First-principles data

Formula  Case  Functional  Remark  Result
SnO2 (P42/mnm) with I on 3.12% of the O sites (1.7×10²¹ cm⁻³)  periodic array of neutral dopants, at the undoped r2SCAN lattice, site symmetry m, no spin-orbit coupling  DFT (r2SCAN)  not checked against measurements; the host is distorted throughout the cell; another form is close in energy, and other methods may prefer it  dopant-induced VB edge shift (host-core reference) -0.225 eV; unfolded weight at the valence band edge E<sub>v</sub> 65 %; I contribution to the valence band maximum 4.9 %; host-core-aligned shift of the conduction band minimum (CBM) with doping 0.043 eV; CBM spectral weight 92 %; projection of the CBM state onto I 3.5 %
MgZnO2 (Pmc21) with Ce on 3.12% of the Mg sites (6.6×10²⁰ cm⁻³)  ordered alloy, periodic array of neutral dopants, at the undoped r2SCAN lattice, no spin-orbit coupling  DFT (r2SCAN)  not checked against measurements  dopant-induced VB edge shift (host-core reference) -0.020 eV; unfolded weight at the valence band edge E<sub>v</sub> 95 %; Ce contribution to the valence band maximum 0.1 %; VBM spin splitting (minority − majority) 0.000 eV; host-core-aligned shift of the conduction band minimum (CBM) with doping -0.027 eV; CBM spectral weight 96 %
P63mc AlN containing 1.3×10²¹ cm⁻³ of B_Al substitutional defects (2.78% of Al sites)  periodic array of neutral dopants, at the undoped r2SCAN lattice, no spin-orbit coupling  LAK on r²SCAN geometries  not checked against measurements  dopant-induced VB edge shift (host-core reference) 0.068 eV; unfolded weight at the valence band edge E<sub>v</sub> 98 %; B contribution to the valence band maximum 0.3 %; host-core-aligned shift of the conduction band minimum (CBM) with doping -0.077 eV; CBM spectral weight 93 %; projection of the CBM state onto B 2.7 %
R3m InGaZnO<sub>4</sub> with 11.1% of the In atoms replaced by Pb (1.4×10²¹ cm⁻³)  crystal with Ga and Zn in separate layers, periodic array of neutral dopants, at the undoped r2SCAN lattice, no spin-orbit coupling  HSE06 on r²SCAN geometries  not checked against measurements  dopant-induced VB edge shift (host-core reference) 0.002 eV; unfolded weight at the valence band edge E<sub>v</sub> 99 %; Pb contribution to the valence band maximum 0.1 %; VBM spin splitting (minority − majority) 0.013 eV
BP (F-43m) with Te on 6.25% of the P sites (2.7×10²¹ cm⁻³)  periodic array of neutral dopants, at the undoped r2SCAN lattice, no spin-orbit coupling  LAK on r²SCAN geometries  not checked against measurements  dopant-induced VB edge shift (host-core reference) -0.079 eV; unfolded weight at the valence band edge E<sub>v</sub> 98 %; Te contribution to the valence band maximum 5.0 %; host-core-aligned shift of the conduction band minimum (CBM) with doping -0.189 eV; CBM spectral weight 99 %; projection of the CBM state onto Te 8.8 %
P63mc GaN containing 1.2×10²¹ cm⁻³ of Cl_N substitutional defects (2.78% of N sites)  periodic array of neutral dopants, at the undoped r2SCAN lattice, no spin-orbit coupling  LAK on r²SCAN geometries  not checked against measurements  dopant-induced VB edge shift (host-core reference) -0.081 eV; unfolded weight at the valence band edge E<sub>v</sub> 93 %; Cl contribution to the valence band maximum 0.3 %; host-core-aligned shift of the conduction band minimum (CBM) with doping -0.144 eV; CBM spectral weight 97 %; projection of the CBM state onto Cl 0.7 %
InAlP2 (P-4m2) with Be on 12.5% of the In sites (1.4×10²¹ cm⁻³)  ordered alloy, periodic array of neutral dopants, at the undoped r2SCAN lattice, no spin-orbit coupling  DFT (r2SCAN)  not checked against measurements  dopant-induced VB edge shift (host-core reference) 0.082 eV; unfolded weight at the valence band edge E<sub>v</sub> 96 %; Be contribution to the valence band maximum 0.9 %; host-core-aligned shift of the conduction band minimum (CBM) with doping 0.106 eV; CBM spectral weight 98 %; projection of the CBM state onto Be 2.6 %
Sn-doped α-Ga<sub>2</sub>O<sub>3</sub> (R-3c) with 6.25% of the Ga sites substituted (2.6×10²¹ cm⁻³)  periodic array of neutral dopants, at the undoped r2SCAN lattice, no spin-orbit coupling  TASK on r²SCAN geometries  not checked against measurements  dopant-induced VB edge shift (host-core reference) -0.098 eV; unfolded weight at the valence band edge E<sub>v</sub> 98 %; Sn contribution to the valence band maximum 0.3 %; host-core-aligned shift of the conduction band minimum (CBM) with doping -0.309 eV; CBM spectral weight 96 %; projection of the CBM state onto Sn 8.6 %